Formula	Space group	Functional	Result
tetragonal AgGa₃Sr	No. 119	r²SCAN	bulk modulus B_0 61 GPa
orthorhombic Bi₂CaPd	No. 63	r2SCAN+rVV10	computed bandgap energy 0.00 eV
orthorhombic Al₅CuIrLa	No. 44	r²SCAN	absorption cross section per unit volume of a small sphere in water from 400 to 700 nm 15 μm²/μm³; absorption cross section per unit volume of a small sphere in water from 700 to 1350 nm 5.2 μm²/μm³
monoclinic C₃H₁₁AlOSi	No. 15	r2SCAN+rVV10	electron effective mass m* 0.98 mₑ
rhombohedral CdMgO₂	No. 160	r²SCAN	r2SCAN band gap without spin-orbit coupling 1.22 eV
monoclinic Hf₂Ni₂P₄Pd₂Ti	No. 6	r²SCAN	atomic volume 15.1 Å³ per atom
C14 LuTc₂	-	r²SCAN	interband part of Im ε(ω) at a photon energy of 0.5 eV 86; interband part of Im ε(ω) at a photon energy of 0.75 eV 78; interband part of Im ε(ω) at a photon energy of 1 eV 64; interband part of Im ε(ω) at a photon energy of 1.25 eV 49; interband part of Im ε(ω) at a photon energy of 1.5 eV 42; interband part of Im ε(ω) at a photon energy of 2 eV 29
orthorhombic As₂MnMo	No. 31	HSE06	computed bandgap energy 0.00 eV